V6WFe in Amm2, +1% biaxial strain in the (001) plane by HSE06 → mean atomic volume 13 A^3/atom
SrFe2Se6 in P-31m, at 0.5 GPa by r²SCAN (remark: doubtful) → mean atomic volume 24 A^3/atom
CaSc₂Te₄ in No. 97 by HSE06 → mean atomic volume 34 A^3/atom
ordered In₀.₄Ga₀.₆P in No. 44 by MACE-MPA-0 (machine-learned potential) → mean atomic volume 23 A^3/atom